First-principles data

[HSE06] InP (indium phosphide), Be(In)-N(P) pair, most stable configuration of each charge state (remark: the pair may not be bound; a charge isn't stable at this strain): ε(+2/-1) − E_VBM at -2% (001) biaxial strain, lowest-energy orientation = -0.051 eV
[HSE06] diamond-cubic Ge (Fd-3m), Ga on Ge's site next to a vacancy of Ge, in its lowest form at each charge (remark: the spin is unsure; it may have changed its form; a charge isn't stable at this strain): ε(-1/-2) − E_VBM at -2% (001) biaxial strain, lowest-energy orientation = 0.134 eV
[HSE06] GaAs (gallium arsenide), Cr(Ga) center, most stable configuration of each charge state (remark: a charge isn't stable at this strain): ε(+1/0) − E_VBM at -2% (001) biaxial strain, lowest-energy orientation = -0.083 eV, ε(+1/0) − E_VBM at +2% (001) biaxial strain, lowest-energy orientation = -0.089 eV